First-principles data

Bi2InS4Cl in C2/m, (010) surface, 5.8 Å film by DFT-HSE06 → surface energy γ 0.48 J/m2
ordered In₀.₅Ga₀.₅S₀.₅Se₀.₅ in #31, (100) face, 5.8 Å film by PET-MAD-S 1.6+D3(BJ) (machine-learned potential) → surface energy γ 0.79 J/m2
Ta2VFe in P4/mmm, (110) surface, 4.3 Å film by DFT-r2SCAN (remark: doubtful: it includes the strain energy of another functional's geometry) → surface energy γ 2.67 J/m2
Cs₂CdGeTe₄ in #121, (100) face, 13.5 Å film by DFT-r2SCAN → surface energy γ 0.19 J/m2